Formula; Symmetry; Functional; Result
NiSeO4; No. 31; r2SCAN+U shifted to the HSE06 gap; "static refractive index n(0) 1.88; high-frequency dielectric constant 3.54; refractive index at 589 nm 1.91; optical anisotropy Δn in the long-wavelength limit 0.093; birefringence Δn at 589 nm 0.099; Abbe's number 40"
TlCoPaSe3; No. 63; r2SCAN+rVV10; "shortest Co–Se bond length 2.42 angstrom; shortest Pa–Se bond length 2.79 angstrom; shortest Tl–Se bond length 3.27 angstrom"
VGeSb; No. 129; r2SCAN meta-GGA; "ħω_p (intraband, unscreened) 1.73 eV; smallest principal Drude plasma energy ħω_p 1.56 eV; lowest plasmon excitation energy 18.54 eV; percentage of solar radiation absorbed by an opaque slab 48 %; daylight transmittance of a 10 nm film 15 %; width of the hyperbolic frequency range 0.00 eV"
K4MgPu3O12; Im-3m; r2SCAN meta-GGA; "electron density-of-states effective mass 9.4 m0; CB effective density of states at 300 K 7.3e+20 cm⁻³; energy separation to the next conduction band of the same spin 0.00 eV; energy of the opposite-spin conduction band minimum above the CBM 1.06 eV; effective mass of holes 1.3 m0; density of states effective mass of holes 1.2 m0"
Th2Cu4GaSi3; No. 115; r2SCAN meta-GGA; density of states at the Fermi level 0.26 per eV per atom
LaCo6Ge4; No. 187; r2SCAN meta-GGA; B0 120 GPa
Sr6Te3SeS2; No. 12; r2SCAN+rVV10; "shear modulus of elasticity 27.9 GPa; Young's modulus of elasticity 68.8 GPa; ν 0.23; D_calc 4.49 g/cm³; bulk modulus under hydrostatic loading 43.0 GPa; universal anisotropy index A^U 0.70"
Pb2B2O5; No. 1; r2SCAN meta-GGA; "elastic stiffness constant C11 83.2 GPa; elastic stiffness constant C12 39.5 GPa; elastic stiffness constant C13 24.2 GPa; elastic stiffness constant C22 101 GPa; elastic stiffness constant C23 30.2 GPa; elastic stiffness constant C33 108 GPa"